{"compound": "single K atom on freestanding 1H-NbS2 monolayer with an S divacancy formed by removing the top and bottom S atoms of one column", "system": "transition state for permeation through the layer", "method": "rev-vdW-DF2", "absolute out-of-plane displacement from the sheet mid-plane [Å]": 0.00, "q_Bader(K) [e]": 0.69, "Hirshfeld spin moment of K [Bohr magnetons]": 0.00, "total magnetisation [Bohr magnetons]": 0, "minimum K–S separation [Å]": 2.84, "minimum K–Nb separation [Å]": 3.00}